Calculated properties

According to r2SCAN with HSE06's shift, gallium zinc oxide glass (Ga<sub>0.76</sub>Zn<sub>0.24</sub>O<sub>1.38</sub>) (remark: a learned potential made the glass) has a refractive index (633 nm) of 1.902.
According to r2SCAN with HSE06's shift, B<sub>7</sub>N<sub>3</sub> glass (density 3.190 g/cm³) (remark: a learned potential made the glass; this method failed a lab check: refractive index) has a refractive index (633 nm) of 3.084.
At the r2SCAN with HSE06's shift level, amorphous In38Zn36Ga26 oxide (remark: a learned potential made the glass) shows a refractive index (633 nm) of 2.054.
According to r2SCAN with HSE06's shift, tin gallium zinc oxide glass (Sn<sub>0.76</sub>Ga<sub>0.14</sub>Zn<sub>0.1</sub>O<sub>1.83</sub>) (remark: a learned potential made the glass) has a refractive index (633 nm) of 2.068.
According to r2SCAN with HSE06's shift, ITZO glass (Sn:In:Zn = 65:24:11) (remark: a learned potential made the glass) has a refractive index (633 nm) of 2.082.
At the r2SCAN with HSE06's shift level, IGO glass (In:Ga = 67:33) (remark: a learned potential made the glass) shows a refractive index (633 nm) of 2.074.
According to r2SCAN with HSE06's shift, indium aluminum tin oxide glass (Al/(In+Al+Sn) = 0.27, Sn/(In+Al+Sn) = 0.23) (remark: a learned potential made the glass) has a refractive index (633 nm) of 1.987.
At the r2SCAN with HSE06's shift level, indium tin magnesium zinc oxide glass (Sn/(In+Sn+Mg+Zn) = 0.33, Mg/(In+Sn+Mg+Zn) = 0.15, Zn/(In+Sn+Mg+Zn) = 0.14) (remark: a learned potential made the glass) shows a refractive index (633 nm) of 2.053.